Formula; Symmetry; Case; Functional; Remark; Result
RhPt3; R-3m; (11-20) surface plane, 5.5 Å slab; PBEsol; -; density of electronic states g(E) within roughly 0.2 eV on either side of the Fermi level 1.819 states/eV per atom
Ti3W3Al2C4; P3m1; substitutional Mo on the Ti site (site 3 of 3), 11.1% Mo-doped; r2SCAN; -; density of electronic states g(E) within roughly 0.4 eV on either side of the Fermi level 0.430 states/eV per atom
Ag8CuIn5; P3m1; -; PBEsol+D3(BJ); doubtful: it includes the strain energy of another functional's geometry; heat of formation 0.09 eV per atom
MnCo2Sn3; Cmmm; -; r2SCAN; -; magnetization M 0.75 μB per atom